When AlMe3 on the 2×1-reconstructed Si(100) surface, Br-terminated with one Br on each dimer atom (coverage 0.85 per nm², reacted: split into AlC2H6Br (with Br from the surface, unbound) and CH3 (on Si), 1 Al-C bond opened) is calculated with rev-vdW-DF2//r²SCAN+rVV10 (remark: not checked against measurements; counts from the monomer, though the vapour can be largely dimers; other products may be lower), the reactive adsorption energy from the gas (negative if exothermic) is -1.36 eV.
When a freestanding (111) thin film (t = 1.13 nm) of PtAl (P213, No. 198) (Pt-terminated upper face with the next Al layer 0.87 Å below the cut, dissimilar lower face, 16 atomic layers, I ∥ [1-21] at 300 K) is calculated with RPBE on rescaled r²SCAN geometries (remark: not checked against measurements), the ballistic conductance per width (Fermi level shifted by -0.2 eV) is 3.42 G₀/nm, the ballistic conductance per width (Fermi level shifted by -0.1 eV) is 3.61 G₀/nm, the ballistic conductance per width (Fermi level shifted by +0.1 eV) is 3.81 G₀/nm and the ballistic conductance per width (Fermi level shifted by +0.2 eV) is 3.33 G₀/nm.
When a N_Ge-P_Ge pair in Ge-I (ground-state structure at each charge state q) is calculated with HSE, the lowest principal value of the elastic dipole (positive if it expands the crystal) (charge 0) is -18.4 eV, the middle principal value of the elastic dipole (positive if it expands the crystal) (charge 0) is -18.4 eV and the highest principal value of the elastic dipole (positive if it expands the crystal) (charge 0) is 4.7 eV.
We ran PBE0-D3(BJ)//ωB97X-D3(BJ) on the gas-phase dissociative electron attachment e⁻ + Mg(NH2)(NEtMe) → Mg(NH2)⁻ + NEtMe (remark: not checked against measurements) and found that its thermochemical threshold energy at 0 K is 1.76 eV.
We ran DD-r²SCAN on Hg_Si in low quartz (SiO2) (ground-state structure at each charge state q) (remark: not checked against measurements) and found that its lowest principal value of the elastic dipole (positive if it expands the crystal) (charge -2, Fermi level at the valence band top) is 0.8 eV, its middle principal value of the elastic dipole (positive if it expands the crystal) (charge -2, Fermi level at the valence band top) is 3.5 eV and its highest principal value of the elastic dipole (positive if it expands the crystal) (charge -2, Fermi level at the valence band top) is 11.5 eV.
We ran r²SCAN-D4//ωB97X-D3(BJ) on the process e⁻ + Si(SiH3)Cl → SiCl⁻ + SiH3 (DEA, gas phase) (remark: not checked against measurements) and found that its thermochemical threshold energy at 0 K is 0.88 eV.
When solid Ga(C13H20N2O2)Cl (C13H20N2O2 has SMILES CC([O-])=CC(C)=NCCCN=C(C)C=C(C)[O-]) (molecular crystal, SG P-1, 2 f.u./primitive cell) is calculated with r²SCAN+rVV10//rev-vdW-DF2 (remark: the same calculation in rev-vdW-DF2 missed its lab check on differences between like compounds), the static sublimation energy (no vibrations) is 160.1 kJ/mol and the sublimation enthalpy at 298 K (estimated as the static energy minus 2RT) is 155.1 kJ/mol.
When the polar Pca2₁ phase of ZrO2 with 12.5 cat.% Yb and compensating vacancies on 3.12% of O sites (zero stress, single Zr28Yb4O62 SQS, homogeneous polarization switching via the tetragonal phase) is calculated with HSE06 on r²SCAN+rVV10 geometries (remark: 4f levels left out), the computed band gap (at the transition state) is 5.22 eV.
When the reaction SiH3* + H* → SiH2* + H2(g) (elimination from an adsorbed fragment; the group's H leaves with the other site's H, and its Si atom bonds to that site) at an atom of a step's edge and the lower terrace's nearest (C-SiH3 and Si-H) on otherwise H-passivated 4H-SiC(0001) surface with bilayer-high steps (lateral cell area of 2.62 nm²) is calculated with rev-vdW-DF2//r²SCAN+rVV10 (remark: not checked against measurements), the reaction energy (to the separated products) is 0.59 eV, the reaction energy (to the adsorbed products, before desorption) is 0.54 eV and the desorption energy of the gaseous product is 0.05 eV.
When an O atom (bonded to 4 In; 3.29 Å from the defect) at interstitial H (charge -1; as a hydroxyl; nearest metals Ga at 2.3 Å, In at 2.4 Å, In at 2.6 Å, Zn at 2.7 Å and In at 2.9 Å) in amorphous In-Ga-Zn oxide (In:Ga:Zn = 2:1:2) is calculated with HSE06 on r²SCAN geometries (remark: such values missed their lab check; a learned potential made the glass; metals trap two of the electrons, and in HSE06 such forms are almost never as stable as charge +1), the quadrupole coupling C_Q of ¹⁷O is -1.51 MHz.
When an O atom (bonded to 3 In and 1 Zn; to 2 In and 2 Zn without the defect; 2.75 Å from the defect) at interstitial H (charge -1; as H on metal; nearest metals In at 1.8 Å, In at 2.0 Å, In at 2.9 Å, Zn at 3.0 Å and Zn at 3.0 Å) in amorphous indium gallium zinc oxide with an atomic ratio of In:Ga:Zn = 1:1:2 is calculated with r²SCAN (remark: not checked against measurements; a learned potential made the glass; usually not the lowest form at this charge; includes a lasting rearrangement of the glass; without the cell's charged background, about 0.2 eV higher per unit of positive charge; with the core hole its sign may differ), the initial-state O 1s binding-energy shift (relative to its element's mean in the defect-free film) is -0.37 eV and the initial-state O 1s binding-energy shift (relative to the same atom without the defect) is 0.28 eV.
We ran HSE06 ΔSCF on r²SCAN+rVV10 geometries on a C atom (bonded to 3 H and F) of gaseous fluoromethane (CH3F) (isolated gas-phase molecule) and found that its core-level C 1s binding energy (from the vacuum level, calibrated to one measured line) is 293.63 eV and its core-level C 1s binding-energy shift (relative to C bonded to 4 H in gaseous CH4) is 2.79 eV.